Simulation summary

rubidium oxide (space group P-3m1); rev-vdW-DF2; E_form: -1.0 eV atom⁻¹; vs expt.: Rb2O (Fm-3m): formation enthalpy = -339 kJ/mol (298 K)
cubic potassium borohydride (space group F-43m); r²SCAN; total (electronic + ionic) dielectric constant: 5
Ge2TeSe (space group R3m); r²SCAN; optical permittivity ε_opt: 29.70
YPd2Bi (space group Fm-3m); PBE; total magnetic moment per atom: 0.0 Bohr magnetons per atom
Nb2Ni (space group I4/mcm); r2SCAN, for the best-conducting or the mean polarisation (remark: above a zero of ε1 at 1.23 eV that is too damped to count); energy of the lowest-lying plasmon mode for the most conducting or the mean polarization: 19.44 eV
claudetite (As2O3) (space group P21/c); HSE06+D3; computed direct band gap: 5.27 eV; density: 4.31 g/cm3; E_compound − E_competing phases: -112 meV/atom; vs expt.: band gap = 4.0 eV (monoclinic), density = 4020 kg/m³ (monoclinic (claudetite II))
ZnInAsTe (space group Pmn21); an independent-particle absorption spectrum (r2SCAN+rVV10, shifted to HSE06's gap); Δn at 589 nm: 0.062; real part of the complex refractive index at 589 nm: 3.47; computed offset of the absorption edge above E_g: 0.06 eV
irarsite (IrAsS) (space group P213); r2SCAN+rVV10; total magnetic moment per atom: 0.0 Bohr magnetons per atom
silver tungsten sulfide (space group I-42m); HSE06; computed bandgap energy: 2.1 eV
MgAl2P2 (space group P63/mmc); r2SCAN+rVV10; E_form: -0.6 eV atom⁻¹
Ho3Mg2N4 (space group R-3m); r²SCAN; density: 8.24 g/cm3; E_compound − E_competing phases: 113 meV/atom; density of states at the Fermi level: 0.10 per eV per atom
LiZrCu2 (space group Fm-3m); r²SCAN; volume per atom: 15 Å³ per atom
NdTiO2N (space group P212121); r²SCAN; density: 6.54 g/cm3
SrCu3O4 (space group Pmmm); rev-vdW-DF2; total magnetic moment per atom: 0.0 Bohr magnetons per atom
OsRhAl2 (space group P4/mmm); r²SCAN; E_form: -0.8 eV atom⁻¹
Na2Sr2N (space group P-3m1); r2SCAN+rVV10; volume per atom: 33 Å³ per atom
Ca4CdO5 (space group I4/m); r²SCAN; total magnetic moment per atom: 0.0 Bohr magnetons per atom
TaSiP (space group P4/nmm); r²SCAN; E_form: -0.7 eV atom⁻¹
thallium(I) phosphate (space group Imm2); r2SCAN+rVV10; shear modulus μ: 9.5 GPa; Young's modulus: 26.4 GPa
CsPd4CdTe2 (space group P4/mmm); r²SCAN; volume per atom: 26 Å³ per atom
Nb2O3Br4 (space group C2); r2SCAN+rVV10; electron DOS mass: 13.99 m₀; lightest principal electron mass: 4.55 m₀; heaviest principal electron mass: 17.89 m₀; vertical energy gap from the conduction band edge to the next band up: 0.76 eV; hole DOS mass: 4.16 m₀; lowest hole effective mass in any crystal direction: 0.90 m₀
Zr3C (space group P63/mmc); r²SCAN; total magnetic moment per atom: 0.0 Bohr magnetons per atom
Li3CuCl2 (space group P4/nmm); optB86b-vdW; E_form: -1.3 eV atom⁻¹
LiTaNbS4 (space group P2/m); LDA; total magnetic moment per atom: 0.0 Bohr magnetons per atom
CsCdSb (space group P4/nmm); r2SCAN+rVV10; volume per atom: 36 Å³ per atom
Hg6Si2O7 (space group C2/m); r²SCAN; effective mass of electrons: 0.88 m₀
Cs2SrPbF6 (space group Pc); r²SCAN; volume per atom: 22 Å³ per atom
indium monoxide (space group I4/mmm); HSE06; computed bandgap energy: 1.6 eV
Ga3IrSeS2 (space group Cm), gap: HSE06, wavelength: 589, thickness: 500; r2SCAN+rVV10 with independent particles and HSE06's gap, at 589 nm; real part of the complex refractive index at 589 nm: 3.46; Δn at 589 nm: 0.265
Sc2NS (space group P63/mmc); r²SCAN; ρ_ph(300 K) along the best-conducting direction (r2SCAN): 19.27 μΩ·cm
AcPd2Cd2 (space group I4/mmm); r²SCAN; volume per atom: 23 Å³ per atom
ZrNbO3(PO4) (space group P-3); r²SCAN; total magnetic moment per atom: 0.0 Bohr magnetons per atom